Calculated properties

Co2RuScC (space group P4/mmm), (001) plane strained biaxially by -1%
functional: TASK
net magnetic moment μ: 0.23 μ_B/atom

AgIn3Au4Sr4 (space group P1)
functional: PBEsol
mean interatomic distance between indium and its 10 nearest neighbouring atoms: 3.257 Å